Relaxed structures from a DFT study of a Ga vacancy near the interface of Al2O3 on Ga-terminated GaAs(001)

They can include metastable forms and reference structures, such as a clean host or a free molecule. Learned potentials proposed many of the starting structures, and made any amorphous part.

A periodic cell (Al56As48Ga55H2O95, charge +2, net moment 1 μB), relaxed in r2SCAN:
256
Lattice="11.3358 0 0 0 11.3358 0 -0.0466 0.1965 31.2178" pbc="T T T"
O 1.763 4.117 0.239
Ga 8.647 8.68 0.18
Ga 8.146 2.731 0.294
Ga 2.572 8.805 0.253
Ga 0.113 11.236 0.321
Ga 5.762 5.493 0.352
Ga 5.249 0.462 0.508
Ga 2.848 2.899 0.98
As 9.795 4.282 1.402
As 1.244 7.143 1.492
As 7.033 7.254 1.501
As 4.079 10.047 1.724
As 9.87 10.048 1.75
As 1.31 1.333 1.908
As 6.94 1.443 1.898
As 4.343 4.426 1.981
Ga 8.424 5.723 2.926
Ga 11.188 2.947 3.002
Ga 2.659 5.821 3.049
Ga 5.571 8.584 3.016
Ga 11.26 8.518 3.058
Ga 8.416 0.019 3.209
Ga 5.668 2.943 3.347
Ga 2.742 11.337 3.298
As 9.808 1.542 4.518
As 1.288 4.332 4.462
As 9.808 7.109 4.455
As 4.116 7.206 4.481
As 6.957 9.934 4.54
As 4.16 1.487 4.624
As 7.095 4.416 4.582
As 1.276 9.912 4.588
Ga 11.208 0.074 5.918
Ga 2.689 2.923 5.937
Ga 11.219 5.726 5.903
Ga 5.539 5.773 5.901
Ga 8.389 8.508 5.911
Ga 5.573 0.041 5.981
Ga 8.427 2.928 5.976
Ga 2.718 8.551 5.979
As 4.131 4.336 7.337
As 9.786 9.975 7.324
As 1.284 1.482 7.356
As 6.99 1.488 7.361
As 9.831 4.33 7.382
As 1.273 7.137 7.374
As 6.951 7.143 7.37
As 4.128 9.972 7.381
Ga 5.534 2.883 8.745
Ga 2.699 0.054 8.761
Ga 8.401 0.059 8.754
Ga 11.206 2.887 8.776
Ga 2.71 5.734 8.756
Ga 8.374 5.719 8.767
Ga 5.528 8.55 8.781
Ga 11.173 8.571 8.775
As 4.123 1.454 10.178
As 9.797 1.461 10.216
As 1.276 4.323 10.156
As 6.977 4.271 10.181
As 4.1 7.146 10.207
As 9.73 7.159 10.227
As 1.263 9.991 10.2
As 6.956 9.995 10.156
Ga 2.661 2.871 11.515
Ga 5.538 5.68 11.54
Ga 11.215 0.072 11.647
Ga 8.368 2.852 11.631
Ga 11.207 5.741 11.569
Ga 2.658 8.573 11.615
Ga 8.284 8.603 11.628
Ga 5.563 11.368 11.589
As 4.07 4.279 12.894
As 1.317 1.53 13.045
As 9.815 4.322 12.997
As 4.168 9.912 13.017
As 9.769 9.945 13.043
As 6.929 1.437 13.078
As 1.258 7.114 13.055
As 6.831 7.12 13.073
Ga 2.86 0.114 14.325
Ga 5.375 2.871 14.337
Ga 8.389 5.757 14.338
Ga 2.87 5.781 14.392
Ga -0.006 3.069 14.463
As 4.727 7.657 14.472
Ga 11.126 8.491 14.463
Ga 8.392 11.351 14.459
As 6.883 4.329 15.579
As 1.368 10.029 15.603
As 9.859 1.551 15.766
As 4.108 1.512 15.907
As 9.722 7.031 15.941
As 1.48 4.404 16.011
As 7.266 10.125 16.326
H 6.153 5.13 16.627
Ga 5.432 8.441 16.694
Ga 8.261 2.935 16.91
Ga 0.161 0.272 16.982
Ga 5.886 0.518 17.242
Ga 0.174 6.018 17.349
Ga 2.569 2.67 17.529
Ga 8.251 8.2 17.529
Ga 2.232 9.031 17.587
O 6.994 1.89 17.916
O 0.835 7.775 17.936
O 4.054 8.779 17.933
O 6.497 7.655 18.08
O 1.312 1.264 18.158
O 8.757 3.776 18.445
O 11.168 10.45 18.44
O 3.439 3.701 18.736
O 4.838 11.306 18.695
Al 11.067 8.762 18.909
O 11.284 5.162 18.984
O 9.443 8.036 18.995
O 2.278 10.064 19.225
Al 7.608 2.426 19.515
Al 4.035 9.838 19.521
Al 1.087 11.39 19.563
Al 10.075 3.89 19.664
Al 5.94 7.623 19.85
O 6.476 3.739 20.108
Al 4.529 3.945 20.098
Al 5.298 0.767 20.17
O 9.236 2.29 20.228
O 5.008 5.924 20.194
O 7.011 0.774 20.324
O 0.433 3.218 20.335
Al 1.287 4.861 20.273
O 1.867 6.654 20.321
O 7.444 6.852 20.442
O 6.302 9.374 20.441
O 4.223 8.294 20.637
Al 8.927 7.722 20.706
O 0.044 8.663 20.66
O 4.464 2.182 20.82
Al 7.329 5.135 20.844
O 10.941 11.33 20.793
O 9.126 4.857 20.913
Al 3.515 6.597 20.923
O 1.902 0.918 20.975
O 4.299 10.911 21.113
O 3.028 4.609 21.155
O 8.832 9.388 21.249
Al 7.46 10.556 21.248
Al 9.793 1.182 21.375
Al 0.571 7.122 21.488
Al 0.961 2.241 21.67
Al 10.492 9.866 21.674
Al 3.419 1.143 21.83
O 0.355 5.311 21.76
O 9.952 7.116 22.085
Al 5.095 9.349 22.098
O 8.633 0.311 22.262
O 6.831 5.211 22.543
Al 10.02 5.239 22.471
O 10.823 1.925 22.612
O 2.237 2.717 22.815
O 3.59 6.637 22.759
O 6.509 10.382 22.835
O 6.078 7.908 22.927
Al 2.98 4.441 22.967
O 1.063 7.689 23.076
O 6.709 2.109 23.278
Al 5.418 6.215 23.257
O 4.066 0.768 23.413
O 9.048 3.846 23.365
O 3.704 9.38 23.381
O 10.826 9.744 23.379
Al 7.259 3.789 23.544
O 4.641 4.428 23.509
Al 7.709 0.374 23.795
Al 2.679 7.908 23.786
Al 10.674 7.599 23.914
Al 9.892 2.453 24.041
O 10.656 5.809 24.086
Al 7.147 8.895 24.057
O 1.558 0.685 24.277
Al 5.367 1.578 24.275
Al 3.143 10.857 24.41
O 2.091 4.438 24.531
Al 0.457 10.669 24.543
Al 1.591 2.577 24.639
O 8.285 10.188 24.556
O 8.836 7.812 24.686
O 8.81 1.396 24.875
O 11.208 3.086 24.983
O 5.28 6.32 25
O 1.863 9.664 25.011
O 6.468 0.508 25.233
O 6.78 4.207 25.167
Al 4.976 4.466 25.322
O 4.614 2.65 25.42
Al 10.867 4.788 25.468
O 2.383 7.169 25.454
Al 9.516 9.398 25.527
O 11.08 8.198 25.603
O 6.103 8.964 25.573
O 10.654 10.787 25.864
O 4.037 11.381 25.894
Al 2.272 5.449 26.019
Al 1.399 8.447 26.245
Al 5.835 7.336 26.299
O 2.046 2.3 26.391
O 9.377 5.116 26.368
Al 5.684 10.522 26.394
Al 7.827 1.151 26.462
Al 8.94 7.102 26.527
Al 3.722 1.715 26.585
O 3.801 4.863 26.615
Al 7.575 4.563 26.73
O 0.662 5.235 26.742
O 7.314 6.501 26.77
O 7.932 2.788 27.06
O 8.875 8.912 27.099
O 4.627 7.231 27.568
Al 10.564 11.099 27.596
O 6.717 11.476 27.626
O 9.103 0.7 27.824
Al 0.873 2.307 27.794
O 6.069 4.521 27.835
O 2.112 9.011 27.769
O 4.842 9.831 27.848
O 0.728 0.56 28.047
O 10.679 3.169 28.006
O 9.919 6.914 28.014
O 4.364 1.655 28.199
Al 10.36 5.171 28.159
Al 4.528 5.536 28.259
Al 3.767 8.521 28.409
Al 9.02 2.65 28.462
O 11.018 9.695 28.532
O 8.635 4.508 28.806
Al 9.656 8.552 28.79
Al 4.824 11.292 28.797
Al 1.439 10.344 28.943
O 3.009 5.417 29.047
O 1.883 2.855 29.123
Al 6.949 4.848 29.336
O 3.033 11.289 29.308
Al 7.69 11.447 29.254
Al 3.15 1.723 29.529
O 0.095 5.354 29.601
O 8.424 9.831 29.724
Al 1.723 4.602 29.782
O 5.667 6.023 29.753
O 8.275 1.839 29.9
O 3.529 8.484 30.086
O 6.005 11.436 30.102
H 10.754 0.922 30.392
O 9.776 7.716 30.489
O 1.178 10.132 30.722
O 6.879 4.209 30.963
O 3.942 1.972 31.058
Ga 10.852 6.254 31.167

A periodic cell (Al56As48Ga55H2O95, charge +2, net moment 1 μB), relaxed in r2SCAN:
256
Lattice="11.3358 0 0 0 11.3358 0 -0.0466 0.1965 31.2178" pbc="T T T"
Ga 8.669 8.684 0.166
Ga 2.589 8.811 0.242
Ga 8.165 2.731 0.28
O 1.753 4.095 0.253
Ga 5.789 5.497 0.338
Ga 0.137 11.241 0.318
Ga 5.271 0.463 0.496
Ga 2.867 2.894 0.979
As 9.813 4.285 1.402
As 1.259 7.149 1.489
As 7.056 7.261 1.501
As 4.097 10.053 1.723
As 9.888 10.053 1.748
As 1.331 1.332 1.92
As 6.956 1.454 1.897
As 4.36 4.434 1.971
Ga 8.443 5.731 2.929
Ga 11.207 2.953 3.008
Ga 5.595 8.591 3.018
Ga 2.677 5.83 3.052
Ga 11.28 8.524 3.062
Ga 8.436 0.03 3.211
Ga 5.684 2.955 3.349
Ga 2.769 11.339 3.309
As 9.82 1.557 4.528
As 1.299 4.346 4.468
As 9.821 7.123 4.461
As 4.134 7.221 4.485
As 6.971 9.952 4.546
As 4.172 1.507 4.631
As 7.105 4.432 4.589
As 1.292 9.925 4.596
Ga 11.224 0.09 5.943
Ga 11.23 5.74 5.927
Ga 5.551 5.79 5.929
Ga 8.404 8.524 5.934
Ga 5.589 0.061 6.002
Ga 2.698 2.94 5.964
Ga 8.44 2.946 5.998
Ga 2.746 8.568 5.999
As 9.796 9.996 7.34
As 1.289 1.505 7.382
As 6.991 1.52 7.377
As 4.132 4.362 7.358
As 9.833 4.355 7.405
As 1.294 7.158 7.375
As 6.956 7.172 7.389
As 4.132 10.012 7.402
Ga 2.707 0.089 8.822
Ga 8.409 0.088 8.782
Ga 5.534 2.911 8.792
Ga 11.215 2.914 8.824
Ga 8.37 5.741 8.815
Ga 2.714 5.757 8.807
Ga 5.533 8.586 8.82
Ga 11.203 8.587 8.794
As 4.118 1.507 10.239
As 9.79 1.494 10.239
As 6.944 4.315 10.223
As 1.28 4.353 10.206
As 4.096 7.193 10.237
As 9.766 7.185 10.222
As 1.27 10.006 10.231
As 6.961 10.039 10.175
Ga 5.596 0.1 11.641
Ga 2.692 2.957 11.633
Ga 5.526 5.753 11.627
Ga 11.198 5.765 11.638
Ga 8.352 8.649 11.613
Ga 11.223 0.102 11.677
Ga 8.342 2.879 11.671
Ga 2.65 8.581 11.692
As 4.058 4.392 13.037
As 9.753 4.354 13.021
As 6.939 7.21 13.026
As 1.313 1.547 13.07
As 6.897 1.512 13.143
As 1.25 7.119 13.127
As 4.174 9.985 13.055
As 9.764 10.005 13.057
As 4.86 7.874 14.237
Ga 2.854 0.194 14.446
Ga 8.243 5.662 14.448
Ga 11.169 2.974 14.466
Ga 5.485 3.073 14.499
Ga 11.093 8.522 14.482
Ga 8.352 11.379 14.493
Ga 2.676 5.703 14.609
As 1.315 10.078 15.622
As 9.705 1.589 15.835
H 3.34 6.564 15.762
As 6.596 4.696 15.896
As 9.673 7.049 15.908
As 4.076 1.666 15.979
As 1.231 4.269 16.001
As 7.275 10.179 16.366
Ga 5.43 8.503 16.627
Ga 8.065 3.128 16.888
Ga 0.046 0.285 17.006
Ga 5.852 0.564 17.221
Ga 0.082 5.997 17.336
Ga 8.23 8.196 17.526
Ga 2.367 2.725 17.604
Ga 2.203 9.002 17.559
O 6.914 1.943 17.924
O 0.806 7.747 17.902
O 4.031 8.785 17.87
O 6.47 7.702 18.048
O 1.224 1.252 18.181
O 11.127 10.419 18.441
O 8.734 3.752 18.475
O 4.835 11.272 18.665
Al 11.047 8.726 18.892
O 2.953 3.865 18.966
O 11.28 5.123 18.96
O 9.421 8.006 18.992
O 2.256 10.047 19.204
Al 7.611 2.437 19.503
Al 4.013 9.824 19.48
Al 1.057 11.358 19.567
Al 10.082 3.87 19.669
Al 5.933 7.615 19.809
Al 5.311 0.753 20.12
O 6.436 3.732 20.11
Al 4.456 3.982 20.119
Al 1.423 4.753 20.121
O 4.982 5.918 20.124
O 9.228 2.274 20.246
O 7.017 0.758 20.309
O 0.421 3.163 20.313
O 1.916 6.601 20.265
O 7.424 6.831 20.421
O 6.322 9.355 20.451
O 4.232 8.295 20.603
O 0.058 8.609 20.634
O 4.415 2.169 20.707
Al 8.917 7.685 20.706
Al 7.319 5.116 20.831
O 10.937 11.284 20.798
O 9.118 4.844 20.908
Al 3.534 6.594 20.93
O 1.89 0.889 20.981
O 4.311 10.908 21.082
Al 7.475 10.542 21.24
O 3.106 4.632 21.257
O 8.839 9.354 21.259
Al 9.801 1.154 21.371
Al 0.615 7.044 21.429
Al 0.96 2.231 21.667
O 0.393 5.252 21.682
Al 10.51 9.805 21.66
Al 3.433 1.107 21.779
O 9.966 7.081 22.074
Al 5.118 9.339 22.069
O 8.635 0.294 22.259
Al 10.069 5.21 22.432
O 6.814 5.2 22.534
O 10.83 1.89 22.617
O 2.222 2.709 22.825
O 3.643 6.688 22.761
O 6.516 10.379 22.834
O 6.099 7.904 22.93
Al 2.983 4.403 23.012
O 1.091 7.655 23.026
O 6.719 2.114 23.27
Al 5.425 6.22 23.275
O 4.074 0.79 23.386
O 9.068 3.838 23.358
O 3.723 9.398 23.353
O 10.838 9.7 23.372
Al 7.279 3.793 23.535
O 4.636 4.436 23.562
Al 7.714 0.36 23.785
Al 2.692 7.923 23.763
Al 10.707 7.573 23.875
Al 9.896 2.438 24.032
Al 7.156 8.892 24.046
O 10.705 5.781 24.057
O 1.573 0.661 24.277
Al 5.377 1.585 24.261
Al 3.16 10.859 24.379
Al 0.475 10.642 24.521
Al 1.586 2.547 24.636
O 2.078 4.416 24.556
O 8.297 10.176 24.552
O 8.859 7.793 24.681
O 8.815 1.383 24.871
O 11.209 3.057 24.992
O 5.318 6.316 25.024
O 1.887 9.635 24.975
O 6.475 0.504 25.225
O 6.811 4.203 25.168
Al 5.007 4.465 25.349
O 4.646 2.645 25.435
Al 10.898 4.772 25.447
O 2.402 7.156 25.438
Al 9.54 9.377 25.499
O 11.104 8.17 25.583
O 6.124 8.96 25.576
O 10.68 10.765 25.849
O 4.046 11.373 25.875
Al 2.286 5.444 26.015
Al 1.421 8.433 26.224
Al 5.87 7.337 26.314
Al 7.835 1.15 26.449
O 2.06 2.28 26.389
O 9.409 5.111 26.355
Al 5.693 10.519 26.374
Al 8.978 7.092 26.509
Al 3.737 1.704 26.575
O 3.811 4.863 26.632
Al 7.608 4.562 26.722
O 0.675 5.225 26.749
O 7.35 6.501 26.788
O 7.953 2.784 27.06
O 8.912 8.909 27.088
O 4.648 7.228 27.576
Al 10.574 11.079 27.578
O 6.718 11.479 27.624
O 9.112 0.682 27.821
Al 0.891 2.293 27.789
O 6.093 4.522 27.832
O 2.128 9.008 27.753
O 4.858 9.83 27.838
O 0.734 0.549 28.044
O 10.703 3.16 28.006
O 9.954 6.908 28.006
Al 10.407 5.167 28.134
O 4.382 1.654 28.191
Al 4.553 5.532 28.262
Al 3.782 8.525 28.398
Al 9.043 2.652 28.456
O 11.038 9.689 28.536
O 8.667 4.507 28.8
Al 9.681 8.541 28.772
Al 4.86 11.297 28.778
Al 1.456 10.342 28.929
O 1.896 2.84 29.126
O 3.068 5.379 29.106
Al 7.717 11.445 29.236
Al 6.985 4.861 29.323
O 3.058 11.281 29.3
Al 3.171 1.714 29.521
O 0.127 5.351 29.596
O 5.714 6.044 29.747
O 8.443 9.827 29.718
Al 1.745 4.581 29.792
O 8.303 1.838 29.898
O 3.537 8.478 30.077
O 6.029 11.439 30.099
H 10.776 0.944 30.405
O 9.794 7.712 30.484
O 1.198 10.141 30.718
O 6.905 4.216 30.954
O 3.956 1.968 31.057
Ga 10.871 6.25 31.15

A periodic cell (Al56As48Ga55H2O95, net moment 1 μB), relaxed in r2SCAN:
256
Lattice="11.3358 0 0 0 11.3358 0 -0.0466 0.1965 31.2178" pbc="T T T"
O 1.77 4.114 0.231
Ga 8.662 8.686 0.177
Ga 8.16 2.739 0.299
Ga 2.578 8.82 0.257
Ga 0.123 11.253 0.326
Ga 5.781 5.501 0.356
Ga 5.26 0.474 0.508
Ga 2.86 2.908 0.984
As 9.801 4.297 1.411
As 1.248 7.16 1.496
As 7.042 7.272 1.503
As 4.083 10.068 1.727
As 9.873 10.066 1.749
As 1.317 1.35 1.915
As 6.942 1.463 1.903
As 4.348 4.445 1.983
Ga 8.43 5.745 2.947
Ga 11.195 2.966 3.022
Ga 5.58 8.609 3.03
Ga 2.667 5.845 3.07
Ga 11.265 8.54 3.075
Ga 8.42 0.04 3.224
Ga 2.747 0.024 3.316
Ga 5.67 2.968 3.365
As 9.805 1.57 4.53
As 1.286 4.36 4.477
As 9.809 7.137 4.471
As 4.119 7.243 4.49
As 4.157 1.518 4.64
As 7.092 4.447 4.599
As 1.276 9.941 4.604
As 6.958 9.963 4.555
Ga 11.205 0.106 5.949
Ga 5.537 5.815 5.931
Ga 11.218 5.756 5.938
Ga 8.39 8.54 5.946
Ga 5.57 0.076 6.012
Ga 2.687 2.959 5.972
Ga 8.427 2.96 6.005
Ga 2.725 8.589 6.008
As 1.273 1.52 7.382
As 6.98 1.532 7.381
As 4.118 4.394 7.354
As 9.821 4.367 7.412
As 1.282 7.172 7.387
As 6.944 7.186 7.398
As 4.122 10.02 7.413
As 9.783 10.01 7.351
Ga 2.69 0.108 8.818
Ga 8.382 0.095 8.789
Ga 5.518 2.944 8.768
Ga 11.201 2.93 8.825
Ga 2.705 5.788 8.818
Ga 8.355 5.754 8.818
Ga 5.525 8.603 8.834
Ga 11.193 8.607 8.804
As 9.776 1.502 10.237
As 4.099 1.553 10.197
As 6.933 4.319 10.223
As 1.267 4.371 10.206
As 9.745 7.203 10.228
As 1.276 10.013 10.24
As 6.929 10.068 10.2
As 4.093 7.211 10.26
Ga 5.483 0.116 11.633
Ga 2.671 2.964 11.615
Ga 5.518 5.753 11.633
Ga 11.183 5.785 11.629
Ga 8.303 8.648 11.624
Ga 11.21 0.106 11.661
Ga 8.326 2.882 11.668
Ga 2.709 8.664 11.734
As 9.762 4.343 13.019
As 4.034 4.382 13.042
As 9.756 9.998 13.047
As 6.868 1.51 13.118
As 1.286 1.558 13.06
As 1.248 7.152 13.094
As 6.945 7.169 13.063
As 4.249 9.981 13.117
Ga 2.872 0.191 14.347
Ga 8.25 5.634 14.432
As 4.92 7.486 14.436
Ga 11.164 2.965 14.454
Ga 5.48 3.074 14.487
Ga 11.095 8.524 14.472
Ga 8.33 11.374 14.453
Ga 2.671 5.772 14.59
As 1.334 10.084 15.597
As 9.706 1.553 15.825
H 3.095 6.71 15.836
As 6.61 4.669 15.908
As 9.677 7.037 15.907
As 4.062 1.649 15.959
As 1.243 4.268 15.984
As 7.21 10.117 16.28
Ga 5.423 8.348 16.644
Ga 8.066 3.079 16.867
Ga 0.064 0.266 16.982
Ga 5.842 0.525 17.164
Ga 0.083 5.974 17.317
Ga 8.246 8.227 17.501
Ga 2.217 8.958 17.506
Ga 2.383 2.719 17.566
O 6.902 1.891 17.936
O 0.818 7.724 17.906
O 4.028 8.715 17.891
O 6.508 7.691 18.094
O 1.228 1.247 18.179
O 11.128 10.416 18.444
O 8.739 3.699 18.474
O 4.856 11.205 18.637
Al 11.064 8.718 18.878
O 2.95 3.853 18.971
O 11.286 5.101 18.961
O 9.431 8.018 18.995
O 2.256 10.028 19.187
Al 4.002 9.782 19.445
Al 7.629 2.417 19.486
Al 1.068 11.347 19.542
Al 10.09 3.845 19.661
Al 5.965 7.601 19.825
Al 5.344 0.714 20.061
O 6.45 3.71 20.116
Al 4.468 3.955 20.107
Al 1.438 4.725 20.099
O 5.012 5.9 20.135
O 7.04 0.724 20.316
O 9.233 2.258 20.266
O 0.428 3.142 20.326
O 1.938 6.577 20.263
O 7.448 6.814 20.453
O 6.357 9.323 20.493
O 4.251 8.277 20.609
O 0.08 8.593 20.629
O 4.438 2.127 20.664
Al 8.934 7.685 20.698
Al 7.33 5.096 20.834
O 10.957 11.276 20.808
O 9.13 4.822 20.91
Al 3.555 6.571 20.923
O 1.908 0.87 20.987
O 4.34 10.878 21.058
O 3.135 4.611 21.26
O 8.865 9.348 21.278
Al 7.495 10.528 21.254
Al 9.814 1.137 21.379
Al 0.636 7.027 21.417
Al 3.478 1.046 21.728
Al 0.976 2.21 21.675
O 0.413 5.24 21.685
Al 10.541 9.789 21.651
O 9.981 7.071 22.07
Al 5.135 9.323 22.052
O 8.644 0.29 22.276
Al 10.086 5.2 22.422
O 6.818 5.184 22.54
O 10.842 1.871 22.631
O 2.197 2.731 22.847
O 3.647 6.674 22.762
O 6.525 10.37 22.849
O 6.101 7.893 22.945
Al 2.979 4.407 23.014
O 1.101 7.645 23.02
O 6.723 2.11 23.277
Al 5.43 6.207 23.277
O 3.728 9.393 23.343
O 4.074 0.788 23.363
O 9.076 3.83 23.364
O 10.849 9.691 23.371
Al 7.289 3.786 23.542
O 4.634 4.43 23.571
Al 7.716 0.357 23.791
Al 2.7 7.916 23.756
Al 10.714 7.567 23.863
Al 9.902 2.429 24.033
Al 7.154 8.895 24.048
O 10.709 5.777 24.055
O 1.578 0.659 24.278
Al 5.372 1.581 24.254
Al 3.161 10.858 24.364
Al 0.48 10.641 24.517
Al 1.585 2.556 24.631
O 2.076 4.431 24.566
O 8.3 10.176 24.565
O 8.862 7.79 24.68
O 8.817 1.381 24.878
O 11.208 3.055 25.001
O 5.322 6.311 25.027
O 1.891 9.633 24.967
O 6.472 0.504 25.226
O 6.816 4.202 25.174
O 4.645 2.638 25.433
Al 5.011 4.46 25.353
Al 10.9 4.773 25.446
O 2.409 7.158 25.44
Al 9.547 9.372 25.496
O 11.109 8.166 25.577
O 6.123 8.962 25.581
O 10.687 10.761 25.846
O 4.045 11.373 25.861
Al 2.287 5.447 26.027
Al 1.423 8.435 26.218
Al 5.87 7.337 26.312
O 2.058 2.281 26.385
O 9.409 5.114 26.352
Al 5.691 10.523 26.378
Al 7.836 1.145 26.452
Al 8.977 7.094 26.507
Al 3.732 1.699 26.571
O 3.814 4.86 26.63
Al 7.61 4.562 26.734
O 0.671 5.227 26.753
O 7.35 6.504 26.791
O 7.946 2.78 27.061
O 8.915 8.91 27.085
O 4.648 7.237 27.574
Al 10.572 11.079 27.576
O 6.722 11.476 27.622
O 2.121 9.014 27.746
O 9.114 0.686 27.815
Al 0.883 2.297 27.783
O 6.083 4.526 27.828
O 4.846 9.839 27.837
O 0.73 0.553 28.039
O 10.694 3.162 28.007
O 9.949 6.911 28.003
Al 10.397 5.172 28.135
O 4.374 1.651 28.187
Al 4.541 5.541 28.261
Al 3.772 8.528 28.397
Al 9.035 2.649 28.458
O 11.033 9.69 28.534
O 8.646 4.513 28.78
Al 9.674 8.545 28.78
Al 4.842 11.297 28.79
Al 1.448 10.343 28.938
O 1.896 2.856 29.109
O 3.023 5.424 29.053
Al 7.707 11.448 29.245
Al 6.965 4.858 29.327
O 3.043 11.292 29.298
Al 3.162 1.725 29.521
O 0.107 5.353 29.597
O 8.434 9.83 29.712
Al 1.733 4.601 29.776
O 5.681 6.027 29.751
O 8.29 1.84 29.896
O 3.518 8.501 30.072
O 6.018 11.442 30.099
H 10.772 0.938 30.39
O 9.784 7.716 30.48
O 1.187 10.149 30.72
O 3.953 1.983 31.047
O 6.899 4.219 30.953
Ga 10.864 6.254 31.168
